{"compound": "wurtzite aluminum nitride", "system": "defect pair of a missing N atom and Li on the Al site, charge -2, spin 1/2, about Cs symmetry, nucleus: N with 4 Al at 1.88 to 1.92 Å, 1.92 Å from the atom with the most spin, mean of 2 alike", "method": "r²SCAN on HSE06 geometries", "quadrupole coupling eQVzz/h of ¹⁴N [MHz]": 0.12, "net spin on the atom (in its Voronoi cell) [electrons]": 0.029}
{"compound": "wurtzite GaN", "space_group": "P63mc", "system": "W on Ga's site, charge +1, spin 1, about C3v symmetry, nucleus: N with 4 Ga at 1.94 to 1.95 Å, 4.99 Å from the atom with the most spin, mean of 3 alike", "method": "r²SCAN on HSE06 geometries", "quadrupole coupling eQVzz/h of ¹⁴N [MHz]": 0.15, "net spin on the atom (in its Voronoi cell) [electrons]": 0.005}
{"compound": "BN", "space_group": "F-43m", "system": "Mg on B's site next to Mg on B's site, charge 0, spin 1, about C2v symmetry, nucleus: N with 2 B at 1.46 to 1.47 Å and 2 Mg at 1.86 Å, with the most spin", "method": "DD-PBE0 on HSE06 geometries", "remark": "probably depends on the cell's size; the sign means little, as η is near 1", "quadrupole coupling eQVzz/h of ¹⁴N [MHz]": -3.18}
{"compound": "β-silicon nitride", "system": "Pd on the Si site, charge +1, spin 1/2, about Cs symmetry, nucleus: N with 2 Si at 1.75 Å and 1 Pd at 1.83 Å, 1.83 Å from the atom with the most spin", "method": "r²SCAN on HSE06 geometries", "quadrupole coupling eQVzz/h of ¹⁴N [MHz]": -1.52, "net spin on the atom (in its Voronoi cell) [electrons]": 0.047}